crystal & case & method & remark & segregation energy E$_{seg}$ (zero: solute substituting in bulk NiAl, negative: bound) [eV] \\
\hline
Cl substituting for Ni at the Σ7 (321)[-111] symmetric tilt grain boundary in CsCl-type NiAl & substituting for Ni 0.2 Å from the boundary plane, one solute atom per 0.92 nm² & r²SCAN & not checked against measurements; the solute relaxes over 1 Å off that site & -1.59 \\